DFT results

Compound & Space group & Functional & d$_{NN}$(Rh–O) [Å] & d$_{NN}$(Zr–O) [Å] & d$_{NN}$(Na–O) [Å] \\
\hline
NaRhZrO$_{4}$ & Imma & r²SCAN & 2.08 & 2.11 & 2.16 \\